At the HSE level, AuCuRb2Br6 [I4/mmm, #139] shows a formation energy per atom of -1.03 eV atom⁻¹.